Simulation summary

r²SCAN predicts that PrCrGe3 in P63/mmc has a density of 6.99 g/cm³, an energy above competing phases of 46 meV/atom and a states at Fermi level of 0.24 per eV per atom. r²SCAN predicts that rhombohedral PdPt₂Ag in R3̄m has a density of 16.11 g/cm³, an energy above competing phases of 17 meV/atom and a states at Fermi level of 0.90 per eV per atom. r2SCAN+rVV10 predicts that Co2SiSe4 in Pban has a density of 4.56 g/cm³ and a cohesive energy of 3.99 eV/atom. GGA-PBEsol gives rhombohedral Mg₄Ni₆SiP in R3̄m a density of 5.55 g/cm³ and a states at Fermi level of 0.30 per eV per atom. r2SCAN+U gives cubic K₂ScCrF₆ in Fm3̄m a density of 3.02 g/cm³, an energy above competing phases of 213 meV/atom and a states at Fermi level of 0.06 per eV per atom. r²SCAN predicts that tetragonal LaZnSbO in P4/nmm has a density of 6.62 g/cm³, an energy above competing phases of -80 meV/atom and a cohesive energy of 4.64 eV/atom. GGA-PBEsol predicts that Li5CSe2 in C2/m has a density of 2.66 g/cm³. r2SCAN+U predicts that monoclinic Pr₄Mn₃GeO₁₂ in P2₁ has a density of 6.77 g/cm³ and an energy above competing phases of -1 meV/atom. r²SCAN gives GaAlO3 in R3c a density of 5.32 g/cm³, an energy above competing phases of 14 meV/atom and a cohesive energy of 5.67 eV/atom. r²SCAN gives tetragonal AlPS₄ in P4̄2c a density of 2.01 g/cm³, an energy above competing phases of -42 meV/atom and a cohesive energy of 3.83 eV/atom. r²SCAN predicts that rhombohedral Cs₃Li₃As₂ in R3̄m has a density of 3.45 g/cm³, an energy above competing phases of 19 meV/atom and a cohesive energy of 2.19 eV/atom. r²SCAN predicts that monoclinic Na₂SiSe₃ in C2/m has a density of 2.99 g/cm³, an energy above competing phases of 179 meV/atom and a cohesive energy of 3.24 eV/atom. GGA-PBE gives monoclinic LiCoAsO₄ in Pc a density of 3.68 g/cm³, an energy above competing phases of 99 meV/atom and a cohesive energy of 4.47 eV/atom. r2SCAN+rVV10 predicts that Mg(ClO2)2·6H2O in P42/nmc has a density of 1.68 g/cm³, an energy above competing phases of 91 meV/atom and a cohesive energy of 3.43 eV/atom. Experimentally, Mg(ClO2)2(H2O)6 (phase not stated) has a density of 1.619 g/cm³. r²SCAN gives orthorhombic LiLaS₂ in Pna2₁ a density of 3.56 g/cm³, an energy above competing phases of 66 meV/atom and a cohesive energy of 4.94 eV/atom. r²SCAN gives tetragonal TaPt₂ in I4/mmm a density of 19.57 g/cm³, a cohesive energy of 7.25 eV/atom and a states at Fermi level of 0.379 per eV per atom.